{"compound": "clean tetragonal SrTiO₃(001) with TiO₂ as the outermost layer", "system": "etch step Cl2(g) → Cl (on 1 O and 1 Ti) + Cl (on 1 Ti) (Cl2 breaking its Cl-Cl bond), 1.21 nm² supercell", "method": "transition-state theory on HSE06-D3(BJ)//r2SCAN+rVV10", "remark": "not checked against measurements; a lower path may exist", "log10 of the reaction rate per free site (s⁻¹) from the gas at 1 Torr and 25 °C": 4.7, "log10 of the reaction rate per free site (s⁻¹) from the gas at 1 Torr and 250 °C": 3.4, "log10 of the reaction rate per free site (s⁻¹) from the gas at 1 Torr and 600 °C": 2.9, "log10 of the first-order rate constant in s⁻¹ for reaction of the adsorbed reactant at 25 °C": 5.7, "log10 of the first-order rate constant in s⁻¹ for reaction of the adsorbed reactant at 250 °C": 8.4, "log10 of the first-order rate constant in s⁻¹ for reaction of the adsorbed reactant at 600 °C": 9.9}
{"compound": "near-interfacial V_O in an amorphous Al₂O₃/In₃GaZn₂O₈ bilayer, both layers amorphous", "system": "0.6 Å into the amorphous In3GaZn2O8 from interface 2, total charge +1, reaction: H in the O vacancy → the vacancy + H on a nearby anion", "method": "r2SCAN + transition-state theory with a kT/h prefactor", "remark": "one path at one site in one model; the products have a lower arrangement; not checked against measurements", "log10(k_rev/s⁻¹) with zero-point energy correction at 125 °C": 8.7, "log10(k_rev/s⁻¹) with zero-point energy correction at 400 °C": 10.7}
{"compound": "Ga-Zn-O in the amorphous phase (Ga:Zn at. ratio 5:1)", "system": "O atom (bonded to 2 Ga and 1 Zn; 2.56 Å from the defect) at an O vacancy holding two H (charge 0; as two H on metals; the missing O was bonded to 2 Ga and 2 Zn; nearest metals Zn at 1.8 Å, Ga at 2.0 Å, Ga at 2.1 Å, Zn at 2.3 Å and Ga at 3.3 Å)", "method": "LAK on r2SCAN geometries", "remark": "such values missed their lab check; a learned potential made the glass", "C_Q(¹⁷O) [MHz]": 2.83}
{"compound": "am-Al₂O₃ with a surface OH concentration of 7.2 per nm²", "system": "C atom (bonded to O and 2 C; C-O 1.25 Å, C-C 1.39 to 1.54 Å) of intact adsorbed hexafluoroacetylacetone (enol), adsorbed at a surface density of 0.90 × 10¹⁴ per cm²", "method": "r2SCAN ΔSCF on r2SCAN+rVV10 geometries", "remark": "not checked against measurements; one small patch, and a learned potential made the glass; the surface is metastable, as it has a lower form", "initial-state part of the C 1s shift (relative to C bonded to O and 2 C in gaseous Hhfac, 1.23, 1.43 and 1.54 Å from its heavy neighbours) [eV]": -0.07}
{"compound": "α-quartz SiO₂", "system": "point defect Cr_{Si}", "method": "r2SCAN with HSE06 band edges", "remark": "less sure for a partly filled d or f shell; the host's gap may be too narrow; this method missed its lab check", "(+/0) thermodynamic transition level above the valence band edge [eV]": 2.13, "(+/0) thermodynamic transition level below the conduction band edge [eV]": 5.67, "(0/−) thermodynamic transition level above the valence band edge [eV]": 5.09, "(0/−) thermodynamic transition level below the conduction band edge [eV]": 2.70}
{"compound": "clean Pt(111) surface", "system": "inhibitor layer of bis(dimethylamino)dimethylsilane (bound by SiMe2(NMe2)2 → SiC6H17N2* + ½ H2), surface cell area 1.67 nm²", "method": "RPBE//r2SCAN+rVV10", "remark": "r2SCAN+rVV10 missed its lab check on layers' densities and losses; another form might fill its gaps", "coverage at saturation, defined by site exhaustion or by further molecules gaining over 1.2 eV less than the first [molecules per nm²]": 1.2}
{"compound": "monoclinic HfO₂", "space_group": "P2₁/c, monoclinic", "system": "(Ti_{Hf} + V_{O}) complex, charge -2, spin 1, on the O site with 4 Hf at a mean 2.20 Å, about C1 symmetry, nucleus: O with 2 Hf at 1.98 to 2.04 Å and 1 Ti at 2.17 Å, 2.17 Å from the atom with the most spin", "method": "PBEsol on HSE06 geometries", "remark": "the sign means little, as η is near 1", "¹⁷O NQCC [MHz]": 0.60}
{"compound": "TiN(111), with a full layer of O in the places of the next N, and H on one O in three, carrying the product of Mo(CO)6 → Mo(CO)5* + CO", "system": "reaction Mo(CO)5* + H2 → Mo(CO)4(H2)* + CO, surface cell area 0.93 nm²", "method": "optB88-vdW//r2SCAN+rVV10", "remark": "not checked against measurements; the ligand could probably leave far faster unaided; the precursor's own reaction is doubtful; the saddle may be that of another motion", "energy barrier with respect to the adsorbed state [eV]": 1.16, "ΔE‡ relative to the separated reactants [eV]": 1.02}
{"compound": "gas-phase dissociation InCl(OEt) → InCl + OEt", "method": "B2GP-PLYP-D3(BJ)//ωB97X-D3(BJ)", "remark": "not checked against measurements; a structure keeps a stray imaginary mode", "BDE at 0 K [eV]": 1.03}
{"compound": "a free-standing (0001) film of 6 cation layers cut from wurtzite (P63mc) GaN", "system": "2×2 cell, with 3 × (Cl⁻ added on the positive face and H⁺ added on the negative face) per 35 Å² cell", "method": "r2SCAN on r2SCAN+rVV10 geometries", "remark": "not checked against measurements; sensitive to the arrangement of H", "vacuum level on the side the polarization points toward minus that on the opposite side [eV]": 3.74}
{"compound": "RhAl", "space_group": "Pm-3m", "system": "free-standing 0.98 nm diameter [110] nanowire, 24 atoms per repeat, as Al12Rh12, 300 K, current along the wire, by projection on atomic spheres", "method": "r2SCAN meta-GGA", "fraction of the ballistic conductance carried by undercoordinated atoms [%]": 91.0}
{"compound": "gas-phase DEA channel Hf(NCO)₂ + e⁻ → Hf(NCO) + NCO⁻", "method": "CCSD(T)//ωB97X-D3(BJ)", "remark": "not checked against measurements", "thermochemical threshold at 0 K [eV]": 1.82}